DFT results

crystal, symmetry, functional, spin-phonon shift at the Brillouin zone centre [cm^-1], lowest Γ-point optical phonon frequency across both magnetic orders [cm^-1]
TaFeO4, I4_1md, r2SCAN, 21, 86